When the reaction Al* + 3 F* + Hhfac(g) → Al vacancy + AlF2(hfac)(g) + HF(g) at a top Al atom (originally bonded to 6 F) on 6-fold site of α-AlF3(01-12) (1.92 nm² cell) is calculated with HSE06-D3(BJ)//r2SCAN+rVV10 (remark: r2SCAN+rVV10 missed its lab check on which materials etch), the overall reaction energy per atom removed is 4.37 eV. We ran RPBE//r2SCAN+rVV10 on the reaction Sr* + 2 F* + 2 CH3COOH(g) → Sr vacancy + Sr(CH3COO)2(g) + 2 HF(g) at a top Sr atom (originally bonded to 7 F) on SrF2(111) (1.29 nm² cell) (remark: r2SCAN+rVV10 missed its lab check on which materials etch) and found that its overall reaction energy per atom removed is 4.60 eV. When the reaction Sn* + 4 F* + 4 Ga(NMe2)3(g) → Sn vacancy + Sn(NMe2)4(g) + 4 GaF(NMe2)2(g) at a top Sn atom (originally bonded to 6 F) on SnF4(001) slab (1.65 nm² cell) is calculated with r2SCAN+rVV10 (remark: this method missed its lab check on which materials etch), the overall reaction energy per atom removed is 4.00 eV. When the reaction La* + 3 Cl* + 2 PF3(g) → La vacancy + LaCl3(PF3)2(g) at a top La atom (originally bonded to 8 Cl) on LaCl3(10-10) slab (1.96 nm² cell) is calculated with ωB97M-V//r2SCAN+rVV10 (remark: not checked against measurements), the overall reaction energy per atom removed is 4.71 eV. When the reaction Cu* + Cl* + CNCH3(g) → Cu vacancy + CuCl(CNCH3)(g) at a top Cu atom (originally bonded to 3 Cl) on CuCl(110) (1.60 nm² cell) is calculated with r2SCAN+rVV10 (remark: not checked against measurements; the whole slab distorted, so it may not be the real surface), the overall reaction energy per atom removed is 0.29 eV. We ran HSE06-D3(BJ)//r2SCAN+rVV10 on the etch reaction GaF3(s) + 2 CF3COOH(g) → GaF(CF3COO)2(g) + 2 HF(g) of bulk solid phase of GaF3 (R-3c) (remark: only r2SCAN+rVV10 has a lab check's verdict) and found that its overall reaction energy per atom removed is 2.16 eV. We ran ωB97M-V//r2SCAN+rVV10 on the reaction Pb* + 2 F* + HNMe2(g) → Pb vacancy + PbF(NMe2)(g) + HF(g) at a top Pb atom (originally bonded to 7 F) on β-PbF2 (111) surface (1.35 nm² cell) (remark: r2SCAN+rVV10 missed its lab check on which materials etch; may include a rearrangement of the surface; the vacancy's form may be peculiar to r2SCAN+rVV10) and found that its overall reaction energy per atom removed is 3.64 eV.